Calculated properties

| crystal | space group | case | functional | remark | equilibrium log₁₀[c_pair/(c_1 c_2)] in dilute solution at 100 °C (c_1 and c_2 for unpaired atoms, all concentrations per host atom) | equilibrium log₁₀[c_pair/(c_1 c_2)] in dilute solution at 400 °C (c_1 and c_2 for unpaired atoms, all concentrations per host atom) |
|---|---|---|---|---|---|---|
| ruthenium | P63/mmc, No. 194 | Ti_Ru-B_i pair, supercell with 96 lattice sites | PBEsol on rescaled r2SCAN geometries | not checked against measurements; only an order of magnitude, with no vibrational entropy | 3.3 | 2.4 |